Simulation summary

LDA run on Li2O (lithium oxide) in Fm-3m, +3% uniaxial strain along [111] finished: computed smallest direct gap = 5.708 eV